First-principles data

Pd2Cu (No. 139), (001) surface, 11.0 Å film by r2SCAN meta-GGA → WF 5.08 eV
Hf2TaC2N (No. 156), (11-20) surface, 9.6 Å film by GGA-PBEsol → surface energy per unit area 3.41 J m⁻²
HfPd5Zn (No. 123), neutral vacant Hf site (VHf), 28-atom cell, from the pure elements by GGA-PBEsol → E_form 5.86 eV
Mn4GeS8 (No. 166) by r²SCAN-L → density of states N(E) averaged over approximately E_F ± 0.4 eV 0.513 states/eV per atom, spin polarization near E_F 18.90 %, maximum site-projected spin moment 4.068 μB
Rh4Pt (No. 87), (101) surface, 9.7 Å film by DFT-LDA (remark: doubtful: it includes the strain energy of another functional's geometry) → surface energy per unit area 2.97 J m⁻²
SrCaInN (Cmcm), (110) surface, 10.6 Å film by r2SCAN meta-GGA → theoretical energy band gap 0.00 eV
RhPtPdSn (No. 47), neutral Pt antisite on the Rh site (PtRh), 32-atom cell by HSE12 → density of states N(E) averaged over approximately E_F ± 0.4 eV 0.533 states/eV per atom
ScVFe2 (No. 123) by WC (remark: doubtful: it includes the strain energy of another functional's geometry) → formation energy per atom -0.16 eV per atom